compound & case & functional & remark & result \\
\hline
gaseous Ag(PH3)⁺ & singlet, cation of: (phosphine)silver & ωB97X-D3(BJ) & - & energy of zero-point vibrations 0.745 eV; lowest harmonic vibrational frequency 272 cm-1; maximum harmonic vibrational wavenumber 2559 cm-1 \\
gaseous Mg(thd) & name: (2,2,6,6-tetramethyl-3,5-heptanedionato)magnesium & ωB97X-D3(BJ) & - & energy of zero-point vibrations 7.747 eV \\
gaseous ZrClBr2 & name: dibromochlorozirconium & ωB97X-D3(BJ) & - & energy of zero-point vibrations 0.074 eV \\
gaseous InCl3(OH2) & name: aquatrichloroindium & ωB97X-D3(BJ) & - & energy of zero-point vibrations 0.774 eV; lowest harmonic vibrational frequency 80 cm-1; maximum harmonic vibrational wavenumber 3877 cm-1 \\
gaseous AsH(vinyl)⁻ & singlet, anion of: hydrido(vinyl)arsenic & ωB97X-D3(BJ) & - & energy of zero-point vibrations 1.310 eV; lowest harmonic vibrational frequency 310 cm-1; maximum harmonic vibrational wavenumber 3185 cm-1 \\
gaseous ZrF2Cl2⁺ & doublet, cation of: dichlorodifluorozirconium & ωB97X-D3(BJ) & - & energy of zero-point vibrations 0.177 eV; lowest harmonic vibrational frequency 86 cm-1; maximum harmonic vibrational wavenumber 758 cm-1 \\
gaseous Ir(thd) & name: (2,2,6,6-tetramethyl-3,5-heptanedionato)iridium & ωB97X-D3(BJ) & - & energy of zero-point vibrations 7.761 eV \\
gaseous AsH2(SiMe3)⁺ & doublet, cation of: (trimethylsilyl)arsine & ωB97X-D3(BJ) & - & energy of zero-point vibrations 3.457 eV \\
gaseous SbH2(NMe2) & name: (dimethylamido)dihydridoantimony & ωB97X-D3(BJ) & - & energy of zero-point vibrations 2.624 eV \\
gaseous FeO(OH)2⁻ & sextet, anion of: dihydroxooxoiron & ωB97X-D3(BJ) & - & energy of zero-point vibrations 0.763 eV; lowest harmonic vibrational frequency 146 cm-1; maximum harmonic vibrational wavenumber 3904 cm-1 \\
gaseous Ti(SiMe3)Cl3⁻ & doublet, anion of: trichloro(trimethylsilyl)titanium & ωB97X-D3(BJ) & - & energy of zero-point vibrations 3.114 eV \\
gaseous Mo(allyl)3 & name: tris(allyl)molybdenum & ωB97X-D3(BJ) & - & energy of zero-point vibrations 5.784 eV \\
gaseous AsOCl3⁻ & doublet, anion of: trichlorooxoarsenic & ωB97X-D3(BJ) & - & energy of zero-point vibrations 0.160 eV; lowest harmonic vibrational frequency 51 cm-1; maximum harmonic vibrational wavenumber 999 cm-1 \\
gaseous GeOCl2⁻ & doublet, anion of: dichlorooxogermanium & ωB97X-D3(BJ) & - & energy of zero-point vibrations 0.125 eV \\
gaseous GaCl3(PH3)⁺ & doublet, in loosely held pieces, cation of: trichloro(phosphine)gallium & ωB97X-D3(BJ) & DFT may falsely share the charge between the ion's pieces & energy of zero-point vibrations 0.837 eV; lowest harmonic vibrational frequency 35 cm-1; maximum harmonic vibrational wavenumber 2588 cm-1 \\
gaseous Zn(NHtBu)⁻ & singlet, anion of: (tert-butylamido)zinc & ωB97X-D3(BJ) & - & energy of zero-point vibrations 3.688 eV \\
gaseous GeCl3(OtBu)⁻ & doublet, anion of: (tert-butoxy)trichlorogermane & ωB97X-D3(BJ) & - & energy of zero-point vibrations 3.521 eV \\
gaseous SiMe3(CH2Ph) & name: (benzyl)trimethylsilane & ωB97X-D3(BJ) & - & energy of zero-point vibrations 6.304 eV \\
gaseous Ir(CO)(NH3) & name: ammine(carbonyl)iridium & ωB97X-D3(BJ) & - & energy of zero-point vibrations 1.275 eV; lowest harmonic vibrational frequency 27 cm-1; maximum harmonic vibrational wavenumber 3608 cm-1 \\
gaseous PbI2 & name: lead diiodide & ωB97X-D3(BJ) & - & energy of zero-point vibrations 0.026 eV \\
gaseous HfCpBr2⁺ & singlet, cation of: dibromo(cyclopentadienyl)hafnium & ωB97X-D3(BJ) & - & energy of zero-point vibrations 2.364 eV \\
gaseous B(NH2)2 & name: diamidoboron & ωB97X-D3(BJ) & - & energy of zero-point vibrations 1.501 eV; lowest harmonic vibrational frequency 283 cm-1; maximum harmonic vibrational wavenumber 3724 cm-1 \\
gaseous AsOF⁺ & doublet, cation of: fluorooxoarsenic & ωB97X-D3(BJ) & - & energy of zero-point vibrations 0.116 eV \\
gaseous AlMe2(nPr) & name: dimethyl(propyl)aluminium & ωB97X-D3(BJ) & - & energy of zero-point vibrations 4.478 eV \\